rhombohedral Pb$_5$Sn$_4$Te$_{10}$ [R$\bar{3}$m, no. 166]
functional: r²SCAN
magnetic moment per atom: 0.00 μB/atom

orthorhombic LuPS [Pnma, no. 62]
functional: r²SCAN
magnetic moment per atom: 0.00 μB/atom

tetragonal ZrPdAg [I4mm, no. 107]
functional: r²SCAN
magnetic moment per atom: 0.00 μB/atom

cubic ZnRh$_2$Se$_4$ [Fd$\bar{3}$m, no. 227]
functional: PBEsol
magnetic moment per atom: 0.00 μB/atom